AgAlSSe (R3m) (+3% biaxial strain in the (0001) plane, other dimensions held) was studied in revPBE+D3(BJ), where its calculated energy band gap equals 0.00 eV.